Simulation summary

Q: What does r2SCAN give for Zr2Ti3Ir (R-3m)?
A: The unscreened plasma energy of free electrons is 3.06 eV, the least unscreened plasma energy over polarisations is 2.93 eV, the lowest plasmon is 9.83 eV, the sunlight absorbed by an opaque piece is 40 %, the daylight through a 10 nm film is 18 % and the width of hyperbolic range is 0.00 eV.

Task: estimate the r2SCAN shifted to the HSE06 gap result for Na3ErSc2Se6 (C2/m) (remark: 4f levels left out).
Answer: calculated onset above band gap 0.75 eV, onset of direct absorption at 10 per μm 3.21 eV, direct absorption at 589 nm 0.00 per μm and efficiency of an ideal solar cell 0.5 μm thick by direct absorption 2.5 %